Simulation summary

polar orthorhombic (Pca21) Hf0.5Zr0.5O2 with Ba on 3.12% of the cation sites and compensating vacancies on 1.56% of the O sites, (111) film at +3% biaxial strain, one quasi-random Zr16Hf15BaO63 cell by r2SCAN+rVV10 -> Z*(Ba), mean 2.82 e, Z*(Hf), mean 5.24 e, Z*(Zr), mean 5.29 e, Z*(O), mean -2.64 e